First-principles data

AST zeolite SiO2 [Fm-3m]
functional: r2SCAN
hull distance: 25 meV/atom
atomisation energy per atom: 6.45 eV/atom
mass per unit volume: 1.59 g/cc
experiment: SiO2 (hexagonal quartz-like): density 2.65 g/cm³; SiO2 (α-quartz, P3121): cohesive energy 6.3861 eV per atom (0 K)

orthorhombic BeHgPO4 [Pna21]
functional: r2SCAN
Bader volume averaged over Hg sites: 23.3 Å³
Bader volume averaged over Be sites: 1.3 Å³
Bader volume averaged over P sites: 2.7 Å³
Bader volume averaged over O sites: 14.5 Å³

monoclinic Tb4N2Se3 [C2/m]
functional: HSE06
remark: 4f levels left out
theoretical energy band gap: 2.17 eV

Na2B12H12 [P21/c]
functional: r2SCAN
mean Bader effective charge QB of Na: 0.90 e
mean Bader effective charge QB of B: 0.50 e
mean Bader effective charge QB of H: -0.65 e